{"formula": "unsupported 6-cation-layer ZrO2 (101) slab cleaved from the tetragonal P42/nmc phase", "case": "bare (1×2) cell, 1 Si_Zr per 91 Å², dopants in the cation layer beneath the outermost one, indexed on a 3.6 × 3.6 × 5.2 Å cell", "xc": "LDA on r2SCAN+rVV10 geometries", "remark": "the same calculation in r2SCAN+rVV10 missed its lab check", "E_seg (vs. middle of the slab, negative = favorable) [eV per Si]": -0.140}